Ge(100)-(2×1) with H-Ge-Ge-H surface dimers (one H per dimer atom), reaction Ge-H* + GeH4 → Ge-GeH3* + H2, A = 1.28 nm², P = 10 Pa; transition-state theory on optB88-vdW//r2SCAN+rVV10 (remark: r2SCAN+rVV10 missed its lab check on sticking probabilities; other bonds change too); log10 of the net rate per site in s⁻¹ at 150 °C, ignoring competing reactions -13.8; log10 of the net rate per site in s⁻¹ at 250 °C, ignoring competing reactions -10.8; log10 of the net rate per site in s⁻¹ at 350 °C, ignoring competing reactions -8.7; log10 of the net rate per site in s⁻¹ at 450 °C, ignoring competing reactions -7.1
bare Ru(0001), reaction [C5H14NSi]* + Hf(OiPr)4 → OiPr* + [C5H14NSi]Hf(OiPr)3* (Hf(OiPr)4 = tetraisopropoxohafnium) at a full inhibitor layer of (dimethylamino)trimethylsilane (bound by SiMe3(NMe2) → SiC5H14N* + ½ H2; 1.9 per nm²), 1.57 nm² cell, gas at 10 Pa; transition-state theory on rev-vdW-DF2//r2SCAN+rVV10 (remark: not checked against measurements; an unconfirmed saddle; the product can fall back, so it assumes a further step that takes 1 s; with estimated vibrations); log10 of the net rate per site in s⁻¹ at 150 °C, ignoring competing reactions -23.1; log10 of the net rate per site in s⁻¹ at 250 °C, ignoring competing reactions -21.8; log10 of the net rate per site in s⁻¹ at 350 °C, ignoring competing reactions -21.0
hydroxylated monoclinic ZrO2(-111), with 4.5 bridging OH per nm², reaction C4H10O3P* + H2O → BuPO3H2 + OH* at a full inhibitor layer of butylphosphonic acid (bound by BuPO3H2 + OH* → PC4H10O3* + H2O; 4.5 per nm²), 1.33 nm² cell, gas at 10 Pa; transition-state theory on optB88-vdW//r2SCAN+rVV10 (remark: r2SCAN+rVV10 missed its lab check on layers' densities and losses; a higher saddle may lie on the way; other bonds change too; the reference surface relaxed to a lower form); log10 of the net rate per site in s⁻¹ at 150 °C, ignoring competing reactions -13.5; log10 of the net rate per site in s⁻¹ at 250 °C, ignoring competing reactions -9.0; log10 of the net rate per site in s⁻¹ at 350 °C, ignoring competing reactions -6.0; log10 of the net rate per site in s⁻¹ at 450 °C, ignoring competing reactions -3.9
a-SiO2 (4.1 OH/nm²), reaction O-[C3H9Si]* + AlEt3 → O-AlEt2* + [C3H9Si]Et (AlEt3 = triethylaluminium) at a full inhibitor layer of (dimethylamino)trimethylsilane (bound by SiMe3(NMe2) + H* → SiC3H9* + C2H7N; 2.8 per nm²), A = 1.45 nm², P = 10 Pa; transition-state theory on ωB97M-V//r2SCAN+rVV10 (remark: not checked against measurements; one patch of a glass that a learned potential made; the slab has a lower form; with estimated vibrations); log10 of the net rate per site in s⁻¹ at 150 °C, ignoring competing reactions -16.9; log10 of the net rate per site in s⁻¹ at 250 °C, ignoring competing reactions -14.3; log10 of the net rate per site in s⁻¹ at 350 °C, ignoring competing reactions -12.6
a-HfO2 (6.7 OH/nm²), reaction O-[C4H12NSi]* + Hf(NMe2)4 → O-Hf(NMe2)3* + [C4H12NSi]NMe2 (Hf(NMe2)4 = tetrakis(dimethylamido)hafnium) at a full inhibitor layer of bis(dimethylamino)dimethylsilane (bound by SiMe2(NMe2)2 + H* → SiC4H12N* + C2H7N; 1.7 per nm²), less one molecule per cell,, A = 1.19 nm², P = 10 Pa; transition-state theory on HSE06-D3(BJ)//r2SCAN+rVV10 (remark: not checked against measurements; from a constrained structure, not a true saddle; one patch of a glass that a learned potential made; other bonds change too; the separated products may be too high; with estimated vibrations); log10 of the net rate per site in s⁻¹ at 150 °C, ignoring competing reactions -10.7; log10 of the net rate per site in s⁻¹ at 250 °C, ignoring competing reactions -7.4; log10 of the net rate per site in s⁻¹ at 350 °C, ignoring competing reactions -7.0
bare Cu(111), reaction HfCpCl3 → HfCl3* + C5H5* (HfCpCl3 = trichloro(cyclopentadienyl)hafnium) at a full inhibitor layer of acetylacetone (enol) (bound by Hacac → C5H7O2* + ½ H2; 2.7 per nm²), 1.48 nm² cell, gas at 10 Pa; transition-state theory on r2SCAN+rVV10 (remark: not checked against measurements; from a constrained structure, not a true saddle; includes a rearrangement of the surface; the inhibitors move aside, over an unknown barrier; the product can fall back, so it assumes a further step that takes 1 s; with estimated vibrations); log10 of the net rate per site in s⁻¹ at 150 °C, ignoring competing reactions -1.2; log10 of the net rate per site in s⁻¹ at 250 °C, ignoring competing reactions -1.2; log10 of the net rate per site in s⁻¹ at 350 °C, ignoring competing reactions -2.2
a-Al2O3 (7.2 OH/nm²), reaction O-[C6H15Si]* + MoO2Cl2 → O-MoOCl2(O[C6H15Si])* at a full inhibitor layer of butyl(dimethylamino)dimethylsilane (bound by SiMe2(nBu)(NMe2) + H* → SiC6H15* + C2H7N; 2.7 per nm²), less one molecule per cell,, A = 1.11 nm², P = 10 Pa; transition-state theory on optB88-vdW//r2SCAN+rVV10 (remark: not checked against measurements; an unconfirmed saddle; one patch of a glass that a learned potential made; the product can fall back, so it assumes a further step that takes 1 s; the reference layer relaxed to a lower form; the slab has a lower form; with estimated vibrations); log10 of the net rate per site in s⁻¹ at 250 °C, ignoring competing reactions -3.7; log10 of the net rate per site in s⁻¹ at 400 °C, ignoring competing reactions -5.1; log10 of the net rate per site in s⁻¹ at 550 °C, ignoring competing reactions -6.8
(0001) surface of wurtzite CoO bearing 5.7 bridging OH groups per square nanometre, representing cobalt native oxide, reaction Ru(dmbd)(CO)3 → C9H9O3Ru* + H* (by C-H scission; Ru(dmbd)(CO)3 = tricarbonyl(2,3-dimethylbutadiene)ruthenium), A = 1.40 nm², P = 10 Pa; transition-state theory on r2SCAN+rVV10 (remark: this method missed its lab check on sticking probabilities; a by-product's leaving isn't counted; a lower path may exist; the product can fall back, so it assumes a further step that takes 1 s; with estimated vibrations); log10 of the net rate per site in s⁻¹ at 150 °C, ignoring competing reactions -13.5; log10 of the net rate per site in s⁻¹ at 250 °C, ignoring competing reactions -13.8; log10 of the net rate per site in s⁻¹ at 350 °C, ignoring competing reactions -14.0; log10 of the net rate per site in s⁻¹ at 450 °C, ignoring competing reactions -14.1
bare W(110), reaction Hf(NMe2)4 → C8H23HfN4* + H* (by C-H scission; Hf(NMe2)4 = tetrakis(dimethylamido)hafnium) at a full inhibitor layer of pyrrole (bound by pyrrole → C4H4N* + ½ H2; 4.7 per nm²), 1.48 nm² cell, gas at 10 Pa; transition-state theory on rev-vdW-DF2//r2SCAN+rVV10 (remark: not checked against measurements; a product has no bond to the surface, and might desorb; an unconfirmed saddle; assumes that the H is carried off; with estimated vibrations); log10 of the net rate per site in s⁻¹ at 150 °C, ignoring competing reactions -18.7; log10 of the net rate per site in s⁻¹ at 250 °C, ignoring competing reactions -16.4; log10 of the net rate per site in s⁻¹ at 350 °C, ignoring competing reactions -14.9
bare Mo(110) slab, reaction MoOF4 → MoOF3* + F* at a full inhibitor layer of butanethiol (bound by BuSH → C4H9S* + ½ H2; 5.9 per nm²), less one molecule per cell,, A = 1.54 nm², P = 10 Pa; transition-state theory on r2SCAN+rVV10 (remark: not checked against measurements; from a constrained structure, not a true saddle; the adsorbed precursor is ionized, so this holds only at about one per cell; the inhibitors move aside, over an unknown barrier; the top may be a constrained point on the way into the layer; with estimated vibrations); log10 of the net rate per site in s⁻¹ at 250 °C, ignoring competing reactions 4.2; log10 of the net rate per site in s⁻¹ at 400 °C, ignoring competing reactions 4.2; log10 of the net rate per site in s⁻¹ at 550 °C, ignoring competing reactions 3.9
native copper oxide modeled as Cu2O(100) with 5.6 bridging OH nm⁻², reaction Ru(EtCp)2 → C14H17Ru* + H* (by C-H scission, and then H2O leaves to the gas; Ru(EtCp)2 = bis(ethylcyclopentadienyl)ruthenium) at a full inhibitor layer of (dimethylamino)trimethylsilane (bound by SiMe3(NMe2) + H* → SiC3H9* + C2H7N; 2.8 per nm²), less one molecule per cell,, A = 1.43 nm², P = 10 Pa; transition-state theory on optB88-vdW//r2SCAN+rVV10 (remark: not checked against measurements; from a constrained structure, not a true saddle; the highest top is that of the by-product's leaving; the true top may be higher; with estimated vibrations); log10 of the net rate per site in s⁻¹ at 150 °C, ignoring competing reactions -9.5; log10 of the net rate per site in s⁻¹ at 250 °C, ignoring competing reactions -8.0; log10 of the net rate per site in s⁻¹ at 350 °C, ignoring competing reactions -6.9
amorphous TiO2 with 4.1 OH per nm², reaction O-H* + HfCp(OMe)3 → O-Hf(C5H5)(OMe)2* + MeOH (HfCp(OMe)3 = (cyclopentadienyl)trimethoxohafnium), 1.46 nm² cell, gas at 10 Pa; transition-state theory on ωB97M-V//r2SCAN+rVV10 (remark: r2SCAN+rVV10 missed its lab check on sticking probabilities; one patch of a glass that a learned potential made; with estimated vibrations); log10 of the net rate per site in s⁻¹ at 150 °C, ignoring competing reactions 3.9; log10 of the net rate per site in s⁻¹ at 250 °C, ignoring competing reactions 4.1; log10 of the net rate per site in s⁻¹ at 350 °C, ignoring competing reactions 4.1; log10 of the net rate per site in s⁻¹ at 450 °C, ignoring competing reactions 4.0
amorphous Si3N4 with surface densities of 4.3 NH2 and 4.3 NH per nm², reaction N-H* + Ru(EtCp)2 → N-Ru(EtCp)* + EtCpH (Ru(EtCp)2 = bis(ethylcyclopentadienyl)ruthenium) at a full inhibitor layer of dichlorodimethylsilane (bound by SiMe2Cl2 + H* → SiC2H6Cl* + HCl; 2.6 per nm²), A = 1.16 nm², P = 10 Pa; transition-state theory on rev-vdW-DF2//r2SCAN+rVV10 (remark: not checked against measurements; a higher saddle may lie on the way; an unconfirmed saddle; its edge-sharing tetrahedra may be unusually reactive; one patch of a glass that a learned potential made; the separated products may be too high; the slab has a lower form; with estimated vibrations); log10 of the net rate per site in s⁻¹ at 150 °C, ignoring competing reactions -41.4; log10 of the net rate per site in s⁻¹ at 250 °C, ignoring competing reactions -33.7; log10 of the net rate per site in s⁻¹ at 350 °C, ignoring competing reactions -28.5
OH-terminated a-MoO3 (4.1 OH/nm²) as a model for molybdenum native oxide, reaction O-H* + HfCl4 → O-HfCl3* + HCl at a full inhibitor layer of (dimethylamino)trimethylsilane (bound by SiMe3(NMe2) + H* → SiC3H9* + C2H7N; 2.7 per nm²), less one molecule per cell,, A = 1.46 nm², P = 10 Pa; transition-state theory on HSE06-D3(BJ)//r2SCAN+rVV10 (remark: not checked against measurements; a surface atom is drawn up, over an unknown barrier; an unconfirmed saddle; one patch of a glass that a learned potential made; with estimated vibrations); log10 of the net rate per site in s⁻¹ at 150 °C, ignoring competing reactions 3.5; log10 of the net rate per site in s⁻¹ at 250 °C, ignoring competing reactions 3.2; log10 of the net rate per site in s⁻¹ at 350 °C, ignoring competing reactions 2.9
Si(100)-(2×1) with H-Si-Si-H surface dimers (one H per dimer atom), reaction Ru(tmm)(CO)3 → Ru(tmm)(CO)2* + CO (Ru(tmm)(CO)3 = tricarbonyl(trimethylenemethane)ruthenium) at a full inhibitor layer of butylphosphonic acid (bound by BuPO3H2 + H* → PC4H10O3* + H2; 5.1 per nm²), A = 1.18 nm², P = 10 Pa; transition-state theory on r2SCAN+rVV10 (remark: not checked against measurements; a surface atom is drawn up, over an unknown barrier; from a constrained structure, not a true saddle; its electronic state is in doubt; other bonds change too; the final products' energy is unknown; with estimated vibrations); log10 of the net rate per site in s⁻¹ at 150 °C, ignoring competing reactions -62.4; log10 of the net rate per site in s⁻¹ at 250 °C, ignoring competing reactions -50.3; log10 of the net rate per site in s⁻¹ at 350 °C, ignoring competing reactions -42.1
disordered RuO2 adlayer on Ru(0001) with surface OH coverage of 3.8 per nm² (model of native RuOx on Ru), reaction BuPO3H2 → O2P(OH)Bu* + H* (by O-H scission; BuPO3H2 = butylphosphonic acid), A = 1.57 nm², P = 10 Pa; transition-state theory on rev-vdW-DF2//r2SCAN+rVV10 (remark: this method missed its lab check on sticking probabilities; a lower path may exist; a lower, reacted state exists; a structure isn't fully relaxed; its electronic state is in doubt; one patch of a glass that a learned potential made; the product can fall back, so it assumes a further step that takes 1 s); log10 of the net rate per site in s⁻¹ at 150 °C, ignoring competing reactions -1.8; log10 of the net rate per site in s⁻¹ at 250 °C, ignoring competing reactions -1.9; log10 of the net rate per site in s⁻¹ at 350 °C, ignoring competing reactions -4.2; log10 of the net rate per site in s⁻¹ at 450 °C, ignoring competing reactions -6.0
bare TiN(100) slab, reaction MoO2Cl2 → MoO2Cl* + Cl* at a full inhibitor layer of 3-hexyne (bound by hexyne → C6H9* + ½ H2; 2.8 per nm²), less one molecule per cell,, A = 1.78 nm², P = 10 Pa; transition-state theory on optB88-vdW//r2SCAN+rVV10 (remark: not checked against measurements; its electronic state is in doubt; the product can fall back, so it assumes a further step that takes 1 s; with estimated vibrations); log10 of the net rate per site in s⁻¹ at 250 °C, ignoring competing reactions -5.6; log10 of the net rate per site in s⁻¹ at 400 °C, ignoring competing reactions -4.1; log10 of the net rate per site in s⁻¹ at 550 °C, ignoring competing reactions -3.2
bare Pt(111), reaction Mo(PhEt)2 → C16H19Mo* + H* (by C-H scission; Mo(PhEt)2 = bis(ethylbenzene)molybdenum), 1.07 nm² cell, gas at 10 Pa; transition-state theory on rev-vdW-DF2//r2SCAN+rVV10 (remark: this method missed its lab check on sticking probabilities; a structure isn't fully relaxed; assumes that the H is carried off; crowded by its periodic images; its electronic state is in doubt; the adsorbed molecule has a nearly broken bond; with estimated vibrations); log10 of the net rate per site in s⁻¹ at 150 °C, ignoring competing reactions 1.0; log10 of the net rate per site in s⁻¹ at 250 °C, ignoring competing reactions 3.6; log10 of the net rate per site in s⁻¹ at 350 °C, ignoring competing reactions 4.1; log10 of the net rate per site in s⁻¹ at 450 °C, ignoring competing reactions 4.0